{"compound": "Ti2SnN", "space_group": "P6_3/mmc", "system": "neutral vacancy on the N sublattice (V_N), 32-atom simulation cell", "method": "HSE", "DOS within ~0.4 eV of EF [states/eV per atom]": 0.494}
{"compound": "Ti2NbMn3", "space_group": "P4/mmm", "method": "r²SCAN", "remark": "doubtful", "DOS within ~0.4 eV of EF [states/eV per atom]": 0.689, "spin polarization near the Fermi level [%]": -49.17, "maximum local spin moment [μ_B]": 2.907}
{"compound": "Ti2W5", "space_group": "R-3m", "system": "Ta substituting for W (next to 6 Ti and 8 W), 20% Ta", "method": "r²SCAN", "DOS within ~0.4 eV of EF [states/eV per atom]": 0.944}
{"compound": "Ca2Ru2O7", "space_group": "Fd-3m", "method": "optB88-vdW", "DOS within ~0.4 eV of EF [states/eV per atom]": 0.688}
{"compound": "TiV3C2Ge2", "space_group": "P3m1", "system": "neutral vacancy on the vanadium sublattice (v_V) (site 3 of 3), 32-atom simulation cell", "method": "HSE", "DOS within ~0.4 eV of EF [states/eV per atom]": 0.384}
{"compound": "Zr3S3Se2Te", "space_group": "P3m1", "system": "P substituting for Se (site 2 of 2), 7.14% P", "method": "HISS", "DOS within ~0.4 eV of EF [states/eV per atom]": 0.052}
{"compound": "TiFe4Au", "space_group": "F-43m", "system": "W substituting for Ti, 1 in 4", "method": "r²SCAN", "remark": "doubtful", "DOS within ~0.4 eV of EF [states/eV per atom]": 0.709, "spin polarization near the Fermi level [%]": -41.15, "M_tot per cell [μ_B]": 35.43, "maximum local spin moment [μ_B]": 2.668}
{"compound": "Co3Pd2", "space_group": "P-6m2", "method": "LDA", "DOS within ~0.4 eV of EF [states/eV per atom]": 1.141, "spin polarization near the Fermi level [%]": -49.35, "maximum local spin moment [μ_B]": 1.939}